DFT results

| Crystal | Space group | System | Theory | Remark | Result |
|---|---|---|---|---|---|
| wurtzite AlN with hafnium substituted on 18.8% of cation sites and a compensating cation-vacancy concentration of 6.25% of cation sites | - | 0 GPa, one Al36Hf9N48 quasirandom supercell, spatially uniform +P to −P switching through P6_3/mmc | r²SCAN | not checked against measurements | ferroelectric switching barrier 105.6 meV per formula unit; ΔE(reversed − initial), same dopant site occupancy 10.6 meV per formula unit; Ps = ΔP/2 along the c axis 111.5 μC cm⁻² |
| (La, V) co-doped rutile TiO2 with 1 La and 1 V on Ti sites in 8 formula units | - | lowest-energy configuration found, zero stress, space group P1 | r2SCAN+rVV10 | not checked against measurements; the rutile cell is partly reconstructed | O contribution to the valence band maximum 0.98; Ti character of the CBM 0.49; V character of the CBM 0.42; O character of the CBM 0.09 |
| the gas-phase dissociative electron attachment e⁻ + GeHMeCl → GeMeCl + H⁻ | - | - | PBE0-D3(BJ)//ωB97X-D3(BJ) | not checked against measurements | minimum energy thermochemically required for the reaction at 0 K 1.26 eV |
| gas-phase dissociative ionization e⁻ + Mg(NMe2)2 → Mg(NMe2)⁺ + NMe2 + 2 e⁻ | - | - | ωB97M-V//ωB97X-D3(BJ) | not checked against measurements; a ground state's spin is unsure | minimum energy thermochemically required for the reaction at 0 K 9.75 eV |
| tungsten (W) | Im-3m, No. 229 | F–vacancy complex, vacancy creation plus F insertion beside 5 W, HF dissociating to supply F and give off H2 | r2SCAN+rVV10 on rescaled r2SCAN geometries | not checked against measurements | solution energy without ZPE correction 5.07 eV; zero-point-corrected dissolution energy (zero-point term from r²SCAN) 4.99 eV |
| substrate-free ZrO2 film with a thickness of 8 cation layers, cut parallel to the (110) plane of the polar Pca21 crystal | - | polar axis [001], HF-covered surfaces (1 HF/37 Å² each) | r2SCAN on r2SCAN+rVV10 geometries | not checked against measurements | surface formation energy (mean of both faces, relative to the crystal and free HF at 0 K) 0.5 J m-2; excess energy over the bulk monoclinic (P21/c) polymorph and free HF molecules at 0 K 187.8 meV per cation; E(parent bulk) − E(monoclinic P21/c bulk) 50.0 meV per cation; integral adsorption energy per HF, starting from the uncovered film (negative for exothermic uptake) -2.734 eV |
| gaseous CoF(OH) | - | name: fluoro(hydroxo)cobalt | binary-encounter-Bethe (BEB) theory on Hartree-Fock orbitals with an ωB97M-V threshold | not checked against measurements; its ionization threshold is unsure; Hartree-Fock's electronic state may differ from DFT's | total electron ionization cross section at 12 eV 0.0987 Å²; total electron ionization cross section at 15 eV 0.389 Å²; total electron ionization cross section at 20 eV 1.30 Å²; total electron ionization cross section at 30 eV 2.97 Å²; total electron ionization cross section at 50 eV 4.71 Å²; total electron ionization cross section at 70 eV 5.43 Å² |
| AlTi2N | P6_3/mmc, No. 194 | substitutional Ru on the Al site (RuAl) | r²SCAN | - | net Bader charge of ruthenium -2.31 e; Ru site moment, m(Ru) 0.0 μB; trace of the relaxation volume tensor -1.9 Å³; d_min(Ru-Ti) 2.80 Å; d_min(Ru-Al) 2.88 Å |
| the reaction CHNH2* → CHNH* + H* on Sc/Si-terminated ScSi(010) (axes c < a < b) | - | - | optB88-vdW//rev-vdW-DF2 | the same calculation in rev-vdW-DF2 missed its lab check | intrinsic activation energy of the surface step, from the adsorbed reactant 0.83 eV |
| scission of surface-bound Al(CH3)3F into surface-bound Al(CH3)2F and CH3 on the Al/Ir termination of IrAl(110) | - | - | r2SCAN+rVV10//rev-vdW-DF2 | the same calculation in rev-vdW-DF2 missed its lab check; no saddle was found on the path | ΔE_max of the proposed path vs. adsorbed reactant 0.00 eV |
| dehydrated a-SiO2 surface carrying free OH groups (1.4 per nm²) alongside strained, exposed Si atoms | - | surface O atom (bonded to Si, and to Si of the adsorbate; 0.4 Å below the adsorbate-free surface's top heavy atom) beside reacted SiH4 (split into SiH3 (on O) and H (on Si)), adsorbate coverage of 0.69 per nm² | r2SCAN+rVV10 | one small patch, and a learned potential made the glass; the surface is metastable, as it has a lower form; other products may be lower | length of the O–Si bond 1.62 Å; length of the O-Si bond to the adsorbed species 1.64 Å |
| β-gallium oxide | C2/m, No. 12 | Ga vacancy (VGa), charge +1, spin 1, on the Ga site with 4 O at a mean 1.84 Å, about C1 symmetry, nucleus: Ga with 6 O at 1.91 to 2.17 Å, 4.48 Å from the atom with the most spin | HSE06 | a lower, rearranged state exists; the state is in doubt | ⁶⁹Ga quadrupolar coupling constant CQ 25.2 MHz; asymmetry parameter η 0.41; integrated spin magnetization in the atom's Voronoi volume -0.001 electrons; s contribution to the site's PAW-sphere spin magnetisation -0.001 electrons; local p-channel spin population (PAW-sphere projection) -0.001 electrons; integrated d spin density inside the atomic PAW sphere 0.001 electrons |
| one Au atom on suspended single-layer 1H-MoS2 with a pair of neighbouring V_S in the upper face | - | adsorbed from below | r2SCAN+rVV10 | this method missed its lab check | height above the mid-plane of the sheet -3.71 Å |
| bare GaAs (001) face with the α variant of the centered 4×4 reconstruction | - | reaction SiH4(g) → SiH3* + H* (dissociative adsorption; SiH3 goes to the As atom and H to the Ga atom) at the two atoms of one dimer (bare Ga and bare As), middle dimer in its block, cell area 1.28 nm² | HSE06-D3(BJ)//r2SCAN+rVV10 | not checked against measurements | E_ads before reaction (negative = bound) -0.46 eV; reaction energy from separated reactants to product -0.69 eV |
| the transition state in the aqueous oxidation of the Ge-H bond of GeH2(SiH3)-H (a cluster model of SiGe) by HO2⁻ | - | 3 further explicit waters, etchant at 1 mol/L, one-step oxidation; at this point: Ge-O forms, H-O forms, Ge-H breaks and O-O breaks | ωB97M-V/SMD//B3LYP-D4 | probably too high, as this functional overestimates saddles with a long O-O bond | Wiberg index of the scissile Ge–H bond to the leaving group 0.61; intrinsic atomic orbital (IAO) charge on the Ge center 0.23 e; IAO charge on the leaving H 0.08 e; forming-bond Ge–O Wiberg index 0.19 |
| hafnium oxide (HfO2) | Pca2_1, No. 29 | substitutional N on the O site (NO), charge +2, spin 1/2, on the O site with 3 Hf at a mean 2.10 Å, about C1 symmetry, nucleus: N with 1 O at 1.39 Å and 2 Hf at 2.10 to 2.20 Å, part of the defect and with the most spin | HSE06 | the electron may be partly the host's own | local p-channel spin population (PAW-sphere projection) 0.509 electrons |
| Cu(dmap)2 adsorbed on Al-terminated θ-CuAl2(001) precovered with 1.6 dmap per nm² | - | 1.83 nm² cell, dmap: 1-dimethylamino-2-propoxide | rev-vdW-DF2 | this method missed its lab check on clean surfaces; the layer rearranges into a higher form than its reference, and a lower one may exist | adsorption energy ΔE_ads (exothermic negative) -3.39 eV; adsorption energy difference from the bare surface (positive if weaker) 1.20 eV |
| hole-induced peroxide defect (self-trapped holes, net charge +2) in amorphous In-Ga-Zn oxide of atomic ratio In:Ga:Zn = 2:1:2 | - | on atoms within a few Å of an O site at the top of the valence band, originally bonded to In at 2.06 Å, In at 2.08 Å, Zn at 2.09 Å, Zn at 2.20 Å, Fermi level at the conduction band minimum, against the perfect film | HSE06 | a learned potential made the glass; not checked against measurements, and a related check on crystals missed; one site in one model | formation energy in charge state +2 3.27 eV |
| SiH3CH2CHCH2 on Ni-terminated δ-Ni2Si(100), indexed with b < a < c | - | - | rev-vdW-DF2 | this method missed its lab check on binding energies | Gibbs adsorption energy within the harmonic approximation at 200 °C and 10 Pa -1.33 eV; Gibbs adsorption energy within the harmonic approximation at 300 °C and 10 Pa -1.02 eV; Gibbs adsorption energy within the harmonic approximation at 400 °C and 10 Pa -0.72 eV |
| gaseous Ga(SH) | - | name: (sulfanyl)gallium | ωB97X-D3(BJ) | - | Hirshfeld charge of the gallium atom 0.24 e; Hirshfeld partial charge of the hydrosulfido ligand -0.24 e |
| amorphous InGaZn4O7 capped with amorphous Al2O3 | - | Al atom (bonded to 5 O at 1.79 to 2.07 Å; 2.0 Å from the defect's centre; 1.8 Å into the amorphous Al2O3 from the interface) at an O vacancy with added 2 H (charge +4; 0.1 Å into the amorphous InGaZn4O7 from the interface) in a stack | r2SCAN ΔSCF on HSE06 geometries | atoms' shifts narrowly missed their lab check; one small model of the interface; includes a wider rearrangement of the stack; the passivant doesn't stay bonded at the defect; the frozen core made Al's shifts 12% off in test molecules | EB(Al 2p, with defect) − EB(Al 2p, same atom without defect) 1.93 eV |
| rock salt-type Al0.83Sc0.17N:Gd (16.7% of cations) | - | cell and ions relaxed to zero stress, single Al32Sc8Gd8N48 SQS cell | r²SCAN | the same calculation in r2SCAN+rVV10 missed its lab check | relative energy (wurtzite phase = 0) 297.3 meV per formula unit |
| amorphous In-Zn oxide (In:Zn = 1:5) | - | O atom (bonded to 3 Zn; to 4 Zn without the defect; 2.55 Å from the defect) at an O vacancy holding one H (charge +1; as H on metal; the missing O was bonded to 1 In and 4 Zn; nearest metals Zn at 1.8 Å, Zn at 2.2 Å, In at 2.2 Å, Zn at 2.6 Å and Zn at 2.7 Å) | LAK on r2SCAN geometries | such values missed their lab check; a learned potential made the glass | ¹⁷O quadrupole coupling constant (C_Q) 3.06 MHz |
| LaMgSi2 | I41/amd | - | r²SCAN | - | lattice parameter along the a axis 4.332 Å; length of lattice vector c 36.938 Å |